{"formula": "In5Al2N3As4", "sg": "R3m", "case": "Sn substituting for In (site 5 of 5), 1 in 15", "xc": "r2SCAN", "density of states within about 0.4 eV of the Fermi level [states/eV per atom]": 0.062}
{"formula": "Fe1 La2 O6 Sc1", "sg": "P-1", "xc": "HSEsol", "remark": "not the ground state", "calculated widest gap near the Fermi level [eV]": 3.284, "calculated gap between filled and empty levels [eV]": 3.284, "largest spin moment on one atom [μB]": 4.160}
{"formula": "Ba2 Cu1 Ge3", "sg": "Fmmm", "case": "V_Ge^0 center (site 1 of 2), 24-atom supercell", "xc": "rev-vdW-DF2", "density of states within about 0.4 eV of the Fermi level [states/eV per atom]": 0.447}
{"formula": "magnesium aluminate spinel", "sg": "Fd-3m", "case": "Co_Mg center, 1 out of 8", "xc": "r2SCAN", "net spin moment of the cell [μB]": 3, "largest spin moment on one atom [μB]": 2.519}